First-principles data

crystal  symmetry  method  result
Ti6N  Cmmm, orthorhombic  hybrid DFT (HSE06)  wavenumber of the lowest-lying optical phonon at the Brillouin zone centre (negative if imaginary) 108.8 1/cm
ordered Sn0.4Si0.6  R3m, rhombohedral  r2SCAN+SOC  volume 25.7 Å³/atom
titanium orthosilicate (TiSiO4)  F-43m, cubic  mBEEF  computed band gap Eg 4.64 eV
ordered AlAs0.5Sb0.5  P3m1, trigonal  mBJ  electron effective mass 0.16 m_e